Task: estimate the r²SCAN+rVV10 result for a surface Zn atom (bonded to 3 O, and to Cl of the adsorbate; 0.1 Å above the adsorbate-free surface's top heavy atom; one of 3 alike) beside reacted MoO2Cl2 (split into ClMoO2 (on O and Zn) and Cl (on Zn)) on bare wurtzite ZnO(10-10) (coverage 0.75 per nm²) (remark: other products may be lower).
Answer: shortest bond length Zn-O 1.95 Å, longest bond length Zn-O 2.01 Å and bond length Zn-Cl (to the adsorbate) 2.33 Å